Computed values

Compound	Symmetry	Functional	Bulk modulus B [GPa]
Y-Sc-Ag compound Y4ScAg5	P4/mmm	PET-OMAD-S (machine-learned potential)	71